Simulation summary

| Formula | Space group | Case | Method | Remark | Result |
|---|---|---|---|---|---|
| fluorinated β-Ga2O3(010), with 11.6 F per nm² | - | ligand transfer F* + SiBr(CH3)3 → Br* + SiF(CH3)3, which hands Br to a top Ga atom (originally bonded to 3 F and 2 O), 1.37 nm² cell | r²SCAN+rVV10 | not checked against measurements; the ligand ends on another atom; the surface is metastable, as it has a lower form | reaction energy (from the most strongly bound state found to the separated products) 1.18 eV |
| F⁻-induced Si–O bond scission in the SiO₂ model cluster SiF₃-OSiH₃ in water | - | associative pathway, 2 additional explicit waters, etchant concentration 1 mol/L | PBE0-D3(BJ)/SMD//B3LYP-D4 | this method missed its lab check | Gibbs energy of the product complex relative to the separated reactants (25 °C) -32.1 kJ/mol |
| ZrCl/D0_23-ZrAl₃(110) (Al-terminated) | - | - | rev-vdW-DF2 | - | shortest bond from adsorbate Zr to surface Al 2.78 Å; Zr-Cl bond length within the adsorbate 2.37 Å |
| the product complex of the gas-phase ligand exchange MoH2(O)Cl2 + AlH3 → MoH3(O)Cl + AlH2Cl | - | singlet | r²SCAN-D4//ωB97X-D3(BJ) (ωB97X-V for some structures) | not checked against measurements | enthalpy at 298 K relative to the separated reactants -215.4 kJ/mol |
| layered hexagonal ZnS doped with 4.17 cat% Ca, held flat | - | 0 GPa, Zn₄₆Ca₂S₄₈ quasirandom supercell, single configuration | DFT (LDA) | not checked against measurements | energy relative to the wurtzite phase 326.7 meV per formula unit |
| clean α-Al₂O₃(0001) slab | - | Cl atom (in Cl2Si; bonded to Si, and to Al of the surface; Cl-Si 2.17 Å, Cl-surface Al 2.39 Å) of the adsorbed product of the step SiCl3* → SiCl2* + Cl* (earlier: Si2Cl6 dissociates at its bond to SiCl3; SiCl3 = trichlorosilyl), at a coverage of 0.73/nm² | r²SCAN on r²SCAN+rVV10 geometries | the product may have lower forms | Bader charge of Cl (ground state) -0.76 e; Bader charge of Cl (with the core hole, counting its charge) -0.05 e; adsorbate's gain of Bader electrons with the core hole (which overstates the charge transfer) 0.19 |
| lithium- and boron-codoped wurtzite ZnO, with 8.33% and 8.33% of cation sites occupied, respectively | - | zero stress, one Zn₄₀Li₄B₄O₄₈ SQS supercell, coherent switching path through the planar layered-hexagonal structure | r²SCAN+rVV10 | - | mean travel of the anions relative to the cations 1.236 Å; effective charge of an anion over its travel -2.02 e |
| ceria (CeO2) | Fm-3m | vacancy of O, net spin 0 μB at charge +2 and 1 μB at charge +1 | HISS | such barriers missed their lab check, and real ones can be far lower | Marcus capture barrier (electron capture at charge +2) 0.02 eV; classical capture barrier from the configuration-coordinate curves (hole capture at charge +1) 1.07 eV; Marcus capture barrier (hole capture at charge +1) 1.03 eV |